Calculated properties

- the reaction WCl* → W* + Cl* on Si-terminated tetragonal WSi2(112) precovered with 4.8 I per nm², 1.24 nm² cell: harmonic transition-state theory on RPBE//rev-vdW-DF2 (remark: the saddle has no imaginary mode on a rigid slab; the surface itself rearranges; the layer rearranges into a higher form than its reference, and a lower one may exist) log10 of the rate constant of the forward reaction in s⁻¹ at 200 °C 7.1, log10 of the rate constant of the forward reaction in s⁻¹ at 300 °C 8.0, log10 of the rate constant of the forward reaction in s⁻¹ at 400 °C 8.7
- the reaction cyclo[C(CH2CH3)(SiI3)CHCHCHCH]* → (EtCp)* + SiI3* on Ni/Si-terminated NiSi(010) (axes b < a < c): harmonic transition-state theory on r2SCAN+rVV10//rev-vdW-DF2 (remark: the same calculation in rev-vdW-DF2 missed its lab check on barriers; the surface itself rearranges) log10 of the rate constant of the forward reaction in s⁻¹ at 200 °C 5.5, log10 of the rate constant of the forward reaction in s⁻¹ at 300 °C 7.1, log10 of the rate constant of the forward reaction in s⁻¹ at 400 °C 8.2, common logarithm of the reaction probability per molecule striking the surface from the gas at 300 °C 0.0
- CHOH(ads) → COH(ads) + H(ads) on C54-TiSi₂(131) (Si/Ti termination, a < b < c): harmonic transition-state theory on RPBE//rev-vdW-DF2 log10 of the rate constant of the forward reaction in s⁻¹ at 200 °C 4.5, log10 of the rate constant of the forward reaction in s⁻¹ at 300 °C 6.0, log10 of the rate constant of the forward reaction in s⁻¹ at 400 °C 7.0, log10 of the reverse reaction rate per site in s⁻¹ at unit coverages and 300 °C 8.6
- the reaction H2* + Cl* → HCl* + H* on Al/Co-terminated CoAl(110) precovered with 7.7 Cl per nm², 0.91 nm² cell: harmonic transition-state theory on RPBE//rev-vdW-DF2 (remark: it may split as it lands; DFT didn't follow the whole path) log10(kf/s⁻¹) at 200 °C, per site at unit coverages -0.2, log10(kf/s⁻¹) at 300 °C, per site at unit coverages 1.6, log10(kf/s⁻¹) at 400 °C, per site at unit coverages 2.8
- the reaction IrCl(CO)3* + Al* → Ir(CO)3* + AlCl* on Ir(111) precovered with 11.6 Al per nm², 1.03 nm² cell: harmonic transition-state theory on optB88-vdW//rev-vdW-DF2 (remark: the same calculation in rev-vdW-DF2 missed its lab check on clean surfaces' barriers; the surface itself rearranges; an adsorbed state may be short-lived; it may split as it lands; the layer rearranges into a higher form than its reference, and a lower one may exist; the barrier may be too high, as the path starts above the reactants' lowest state; the search may have missed a lower arrangement of the layer; the path may rise further; only an estimate, as no saddle converged; may be too fast, as any rise to the separated fragments isn't counted) log10(kf/s⁻¹) at 200 °C, per site at unit coverages -2.0, log10(kf/s⁻¹) at 300 °C, per site at unit coverages 0.6, log10(kf/s⁻¹) at 400 °C, per site at unit coverages 2.4
- reaction tmm* → CH2CCH2* + CH2* on Hf/N-terminated HfN(100), tmm: trimethylenemethane: harmonic transition-state theory on rev-vdW-DF2 (remark: this method missed its lab check on barriers) log10 of the rate constant of the forward reaction in s⁻¹ at 200 °C -8.0, log10 of the rate constant of the forward reaction in s⁻¹ at 300 °C -4.3, log10 of the rate constant of the forward reaction in s⁻¹ at 400 °C -1.7, log10 of the reverse reaction rate per site in s⁻¹ at unit coverages and 300 °C 7.2
- Al(N(CH₃)₂)2F* → Al(N(CH₃)₂)2* + F* step on Al-terminated ZrAl₃(110) in the D0₂₃ (tI16) structure: harmonic transition-state theory on r2SCAN+rVV10//rev-vdW-DF2 (remark: the same calculation in rev-vdW-DF2 missed its lab check on barriers) log10 of the rate constant of the forward reaction in s⁻¹ at 200 °C 6.1, log10 of the rate constant of the forward reaction in s⁻¹ at 300 °C 7.4, log10 of the rate constant of the forward reaction in s⁻¹ at 400 °C 8.2, log10 of the reverse reaction rate per site in s⁻¹ at unit coverages and 300 °C 10.0, common logarithm of the reaction probability per molecule striking the surface from the gas at 300 °C 0.0
- the reaction Pt(CH3)3(Cp)* → Pt(CH3)2(Cp)* + CH3* on Si-terminated PtSi(011) (axes b < a < c) precovered with 15.8 Si per nm², 1.58 nm² cell: harmonic transition-state theory on rev-vdW-DF2 (remark: this method missed its lab check on clean surfaces' barriers; the surface itself rearranges; the search may have missed a lower arrangement of the layer; may be too fast, as any rise to the separated fragments isn't counted) log10 of the rate constant of the forward reaction in s⁻¹ at 200 °C 4.7, log10 of the rate constant of the forward reaction in s⁻¹ at 300 °C 6.2, log10 of the rate constant of the forward reaction in s⁻¹ at 400 °C 7.2, common logarithm of the reaction probability per molecule striking the surface from the gas at 300 °C -6.7